Q: What does HSE06+SOC give for mobile holes (h⁺) in rubidium disilicate (No. 15) (remark: The holes are so heavy that they may hop rather than move in bands, which the calculation assumes)?
A: The Seebeck coefficient at 300 K (doping 1e+21 per cm³) is 127 μV/K.

Task: estimate the HSE06+SOC result for mobile holes (h⁺) in Ca2YBiO6 (No. 146) (remark: The holes are so heavy that they may hop rather than move in bands, which the calculation assumes).
Answer: Seebeck coefficient at 300 K (doping 1e+18 per cm³) 824 μV/K, Seebeck coefficient at 300 K (doping 1e+19 per cm³) 625 μV/K, Seebeck coefficient at 300 K (doping 1e+20 per cm³) 427 μV/K and Seebeck coefficient at 300 K (doping 1e+21 per cm³) 229 μV/K